Q: What does rev-vdW-DF2 give for gaseous Cr(C13H19)2 (C13H19 has SMILES C=C(C)[CH-]C1=CCC2CC1C2(C)C) (from the crystal with space group P212121, 8 formula units per primitive cell)?
A: The dipole moment is 0.56 D and the mean Cr-C bond length is 2.186 Å.

Q: What does ωB97X-D3(BJ) give for gaseous Zr(SiHCl2)F3?
A: The dipole moment is 1.64 D.

Task: estimate the ωB97X-D3(BJ) result for gaseous Mo((CH3)3CN)2(CH3O)Cl.
Answer: dipole moment 4.21 D

Q: What does rev-vdW-DF2 give for gaseous Cr(tBu-dad)2 (from the crystal with space group P-1, 4 formula units per primitive cell)?
A: The dipole moment is 1.66 D, the mean Cr-N bond length is 1.911 Å and the mean Cr-C bond length is 2.346 Å.

Q: What does rev-vdW-DF2 give for gaseous DyC21H33O12, the monomer of Dy2(C7H11O4)6 (C7H11O4 has SMILES CCOC(=O)C=C([O-])OCC) (from the crystal with space group P-1, 2 formula units per primitive cell) (remark: a free molecule wasn't fully relaxed)?
A: The dipole moment is 0.32 D.

Task: estimate the ωB97X-D3(BJ) result for gaseous IrH(hfac)Cl(CO)2 (hfac: hexafluoroacetylacetonate).
Answer: dipole moment 3.96 D

Task: estimate the ωB97X-D3(BJ) result for gaseous Ta(CH3O)3F2.
Answer: dipole moment 2.66 D

Task: estimate the ωB97X-D3(BJ) result for gaseous WCl5F.
Answer: dipole moment 0.71 D

Task: estimate the ωB97X-D3(BJ) result for gaseous W(CH3)3F3.
Answer: dipole moment 2.46 D

Task: estimate the ωB97X-D3(BJ) result for gaseous IrH(Me-amd)(CH3O)(CO)2 (Me-amd: N,N'-dimethylacetamidinate) (remark: a species has a lower, rearranged form).
Answer: dipole moment 2.25 D

Task: estimate the ωB97X-D3(BJ) result for gaseous Pt(OH)F5.
Answer: dipole moment 4.29 D

Q: What does ωB97X-D3(BJ) give for gaseous SiCl(N(CH3)2)3?
A: The dipole moment is 2.37 D.